First-principles data

Crystal; Symmetry; System; Method; Remark; Result
methylated amorphous SiO2 (a model of SiOCH), with 2.8 Si-CH3 and 1.4 OH per nm², carrying the product of O-H* + Ru(PhEt)(Et-chd) → O-Ru(PhEt)(Et-chd·H)*; -; H2 adsorbed, 1.45 nm² of surface per supercell; transition-state theory on rev-vdW-DF2//r2SCAN+rVV10; "not checked against measurements; one patch of a glass that a learned potential made; the slab may have a lower form"; "log10 of the molecular desorption rate constant in s⁻¹ at 150 °C 12.0; log10 of the molecular desorption rate constant in s⁻¹ at 250 °C 12.0; log10 of the molecular desorption rate constant in s⁻¹ at 350 °C 11.9; log10 of the molecular desorption rate constant in s⁻¹ at 450 °C 11.8"
monoclinic InAl₇N₈; Cm, monoclinic; substitutional zinc impurity at the indium site (Zn_In), chemically ordered alloy; DD-RSH-CAM; "a charge may not be stable; a lower state may be missing; a further charge may be stable; this method missed its lab check"; "max. stable charge state q 1 e; lowest stable net charge -1 e"
a-InGaZnO (In:Ga:Zn = 3:1:1); -; Ga atom (bonded to 4 O at 1.83 to 1.88 Å), defect-free, melt-quenched sample 3; r2SCAN with semicore states; "such values missed their lab check; a learned potential made the glass"; C_Q (e²qQ/h) of ⁷¹Ga 13.5 MHz
non-crystalline Ga-Zn oxide of metal composition Ga:Zn = 1:2; -; "O atom (bonded to 1 Ga and 2 Zn; 3.23 Å from the defect) at an O vacancy (charge 0; the missing O was bonded to 4 Zn; nearest metals Zn at 1.5 Å, Zn at 1.5 Å, Zn at 1.8 Å, Ga at 2.9 Å and Zn at 3.0 Å)"; DFT-r2SCAN; "such values missed their lab check; a learned potential made the glass"; "¹⁷O quadrupolar coupling constant C_Q 6.04 MHz; asymmetry ηQ of the quadrupole coupling tensor 0.71"
the gas-phase reaction LaH3 + NH3 → LaH2(NH2) + H2; -; -; ωB97M-V//PBE0-D3(BJ); not checked against measurements; "ΔrH(298 K) -105.8 kJ mol⁻¹; ΔrG (298 K, 1 bar) -103 kJ mol⁻¹; ΔrG (500 K, 1 bar) -102 kJ mol⁻¹; ΔrG (700 K, 1 bar) -103 kJ mol⁻¹"
polar orthorhombic (Pca21) ZrO2 with Sm on 6.25% of the cation sites and compensating vacancies on 1.56% of the O sites; -; stress-free, one quasi-random Zr30Sm2O63 cell, single domain, axis 1 the long one and 3 along the polarization as counted from fluorite; DFT-r2SCAN; not checked against measurements; "piezoelectric charge constant d33 -2.1 pm/V; piezoelectric charge constant d31 -3.2 pm/V; piezoelectric charge constant d32 -3.3 pm/V; piezoelectric charge constant d15 -3.9 pm/V; piezoelectric charge constant d24 8.8 pm/V; effective piezoelectric coefficient d33,f of a clamped film along c -4.09 pm/V"
gaseous AlCl(Me-amd); -; name: chloro(N,N'-dimethylacetamidinato)aluminium; ωB97M-V//ωB97X-D3(BJ); not checked against measurements; AEA 1.03 eV
Si; -; substitutional gold impurity adjacent to hydrogen at an interstitial site (Au_Si–Hᵢ), charge -1, spin 1/2, about C1 symmetry, nucleus: Si with 4 Si at 2.36 to 2.37 Å, 3.81 Å from the atom with the most spin; DFT-HSE06; the isotropic part lacks core polarization; "²⁹Si isotropic hyperfine coupling constant -26.7 MHz; anisotropic HF interaction constant b for ²⁹Si (defined by A∥ = a + 2b) -4.52 MHz"
B4 Al₀.₇₅Sc₀.₂₅N with 2.08% cation deficiency and 2.08% nitrogen deficiency in the form of charge-compensating vacancies; -; stress-free, Al₃₅Sc₁₂N₄₇ SQS supercell, one configuration; DFT-HSE06; -; "lattice constant a 3.235 angstrom; c-axis lattice parameter 4.966 angstrom"
the gas-phase dissociation AsOCl2⁺ → AsCl2⁺ + O; -; -; ωB97M-V//ωB97X-D3(BJ); not checked against measurements; fragmentation energy at 0 K 2.18 eV
wurtzite ZnO; P63mc; Ru on Zn's site, charge +1, spin 5/2, about C3v symmetry, nucleus: Zn with 4 O at 1.95 to 2.01 Å, 3.3 Å from the atom with the most spin, mean of 6 alike; PBEsol on HSE06 geometries; the isotropic part lacks core polarization; "⁶⁷Zn isotropic hyperfine interaction A_iso 0.97 MHz; ⁶⁷Zn dipolar hyperfine coupling T (A∥ = a_iso + 2T) 0.28 MHz"
gas-phase ion-pair formation e⁻ + WF5(NEtMe) → WF5⁻ + NEtMe⁺ (rearranged) + e⁻; -; -; B2GP-PLYP-D3(BJ)//ωB97X-D3(BJ); not checked against measurements; thermochemical threshold at 0 K 6.24 eV
hexagonal Ti₅Si₃; P6₃/mcm, hexagonal; substitutional nickel impurity at the silicon site (Ni_Si); RPBE on r2SCAN geometries; "not checked against measurements; a lower electronic state may exist"; E_sol(Ni), μ_Ni = E_bulk(Ni), μ_Si = E_bulk(Si) 1.56 eV
substitutional nitrogen impurity (N_O) in amorphous In-Ga-Zn-O of composition In:Ga:Zn = 1:3:2; -; O site, d(O–Ga) = 1.82, 1.88 Å and d(O–Zn) = 1.94 Å in the pristine structure, EF = E_CBM, chemical potentials from ½N₂ and ½O₂; DFT-HSE06; "a learned potential made the glass; not checked against measurements, and a related check on crystals missed; one site in one model"; "formation energy at charge +1 5.95 eV; formation energy at charge -1 3.61 eV"
polar orthorhombic (Pca21) Hf0.5Zr0.5O2 with La on 3.12% of the cation sites, Sc on 3.12% of the cation sites and compensating vacancies on 1.56% of the O sites; -; stress-free, one quasi-random Hf15Zr15LaScO63 cell, single domain, axis 1 the long one and 3 along the polarization as counted from fluorite; r2SCAN+rVV10; not checked against measurements; "elastic stiffness constant C11 375 GPa; elastic stiffness constant C22 375 GPa; elastic stiffness constant C33 374 GPa; elastic stiffness constant C23 121 GPa; elastic stiffness constant C13 113 GPa; elastic stiffness constant C12 144 GPa"
diffusion of the Al vacancy along the coincidence interface of Al-terminated θ-CuAl2(001) with two sheets of graphene; -; 3 surface cells on 20 of graphene, rotated 15°, with graphene strained by 3.5% and -0.4%; r2SCAN+rVV10; "the same calculation in r2SCAN missed its lab check; an idealized interface"; "migration energy barrier in the [010] direction 0.74 eV; migration energy barrier in the [1̄00] direction 0.74 eV; excess migration barrier over bulk for the easiest direction 0.17 eV; migration barrier in the easiest direction minus the bulk's, plus the segregation energy -0.29 eV"